DFT results

Task: estimate the r²SCAN+rVV10 result for BiCdHSr in P4/nmm.
Answer: density 7.17 g/cm³, energy above competing phases -21 meV/atom and cohesive energy 2.61 eV/atom

Q: What does r2SCAN meta-GGA give for mercury(II) arsenate in R-3m?
A: The density is 8.82 g/cm³, the energy above competing phases is 112 meV/atom and the cohesive energy is 3.13 eV/atom.

Task: estimate the r²SCAN+rVV10 result for LiSe<sub>4</sub>Ta<sub>2</sub> in P-3m1.
Answer: density 8.29 g/cm³, energy above competing phases 18 meV/atom, cohesive energy 5.23 eV/atom and states at Fermi level 0.41 per eV per atom

Q: What does r2SCAN meta-GGA give for Ba<sub>4</sub>BiO<sub>6</sub> in R-3c?
A: The density is 6.74 g/cm³, the energy above competing phases is 35 meV/atom, the cohesive energy is 4.87 eV/atom and the states at Fermi level is 0.09 per eV per atom.

Q: What does r2SCAN meta-GGA give for Ge<sub>4</sub>Sc<sub>2</sub>Ti<sub>3</sub> in P2<sub>1</sub>/c?
A: The density is 5.59 g/cm³, the energy above competing phases is -47 meV/atom, the cohesive energy is 5.04 eV/atom and the states at Fermi level is 0.64 per eV per atom.

Task: estimate the r²SCAN+U result for BiFe(BO3)2 in R-3.
Answer: density 5.85 g/cm³ and energy above competing phases 11 meV/atom

Q: What does r2SCAN meta-GGA give for neodymium aluminate perovskite in R-3c?
A: The density is 6.87 g/cm³ and the energy above competing phases is -74 meV/atom.
When it is measured, the density is 6.89 g/cm³ (perovskite, from unit-cell volume).

Q: What does r2SCAN meta-GGA give for As<sub>2</sub>MoV in Pmc2<sub>1</sub>?
A: The density is 7.71 g/cm³, the energy above competing phases is 36 meV/atom, the cohesive energy is 4.46 eV/atom and the states at Fermi level is 0.37 per eV per atom.

Task: estimate the r2SCAN meta-GGA result for Ca<sub>3</sub>O<sub>12</sub>Si<sub>3</sub>Ti<sub>2</sub> in Ia-3d.
Answer: density 3.64 g/cm³, energy above competing phases -18 meV/atom and cohesive energy 6.46 eV/atom

Q: What does r2SCAN meta-GGA give for La4GeSbTe2 in P2/m?
A: The density is 6.15 g/cm³, the energy above competing phases is 5 meV/atom, the cohesive energy is 4.96 eV/atom and the states at Fermi level is 0.30 per eV per atom.

Q: What does r²SCAN+rVV10 give for Bi<sub>2</sub>La<sub>4</sub>Te in I4/mmm?
A: The density is 7.56 g/cm³, the energy above competing phases is 17 meV/atom, the cohesive energy is 4.80 eV/atom and the states at Fermi level is 0.64 per eV per atom.

Q: What does r2SCAN meta-GGA give for scheelite-type lithium scandium tetrafluoride?
A: The density is 3.42 g/cm³, the energy above competing phases is -8 meV/atom and the cohesive energy is 5.41 eV/atom.

Task: estimate the r²SCAN+rVV10 result for chalcopyrite copper indium telluride.
Answer: density 6.04 g/cm³, energy above competing phases -27 meV/atom and cohesive energy 3.28 eV/atom
Experiment gives it a density of 6 g/cm³ (chalcopyrite) and a cohesive energy of 2.78 eV per atom (heat of atomization).

Q: What does r²SCAN+rVV10 give for In<sub>3</sub>Se in R-3m?
A: The density is 6.73 g/cm³, the energy above competing phases is 50 meV/atom, the cohesive energy is 2.94 eV/atom and the states at Fermi level is 0.35 per eV per atom.

Q: What does r²SCAN+rVV10 give for AlNO<sub>2</sub>Zn<sub>2</sub> in Cmc2<sub>1</sub>?
A: The density is 5.03 g/cm³, the energy above competing phases is 22 meV/atom and the cohesive energy is 4.65 eV/atom.

Task: estimate the r²SCAN+U result for Nb<sub>3</sub>O<sub>6</sub>Ti in R-3.
Answer: density 5.36 g/cm³ and energy above competing phases -42 meV/atom

Task: estimate the r2SCAN meta-GGA result for C<sub>3</sub>Mn<sub>2</sub>Th<sub>2</sub> in C2/m.
Answer: density 9.73 g/cm³, energy above competing phases 74 meV/atom, cohesive energy 6.15 eV/atom and states at Fermi level 0.35 per eV per atom

Task: estimate the r²SCAN+rVV10 result for InNaSe<sub>2</sub> in R-3m.
Answer: density 5.19 g/cm³, energy above competing phases -63 meV/atom and cohesive energy 3.31 eV/atom

Q: What does r²SCAN+rVV10 give for HgPd<sub>6</sub>Te<sub>2</sub> in I-4m2?
A: The density is 10.34 g/cm³, the energy above competing phases is 72 meV/atom, the cohesive energy is 3.82 eV/atom and the states at Fermi level is 0.57 per eV per atom.

Q: What does r2SCAN meta-GGA give for rutile magnesium fluoride in P4<sub>2</sub>/mnm?
A: The density is 3.18 g/cm³, the energy above competing phases is -3803 meV/atom and the cohesive energy is 4.99 eV/atom.
Measurements on it find a density of 3.15 g/cm³ (sellaite, specific gravity) and a cohesive energy of 4.91 eV per atom (heats of formation).

Q: What does r²SCAN+rVV10 give for ordered CdTe<sub>0.2</sub>Se<sub>0.8</sub> in P3m1?
A: The density is 5.64 g/cm³, the energy above competing phases is 12 meV/atom and the cohesive energy is 2.67 eV/atom.

Q: What does r2SCAN meta-GGA give for Al<sub>3</sub>Sc<sub>4</sub>Zn in R-3m?
A: The density is 3.56 g/cm³, the energy above competing phases is 0 meV/atom, the cohesive energy is 4.01 eV/atom and the states at Fermi level is 0.43 per eV per atom.

Task: estimate the r2SCAN meta-GGA result for InGa2Sb3 in Cc.
Answer: density 5.56 g/cm³, energy above competing phases 9 meV/atom and cohesive energy 2.85 eV/atom

Task: estimate the r2SCAN meta-GGA result for CrMnSi<sub>2</sub> in P2<sub>1</sub>.
Answer: density 5.70 g/cm³, energy above competing phases 42 meV/atom, cohesive energy 4.27 eV/atom and states at Fermi level 0.20 per eV per atom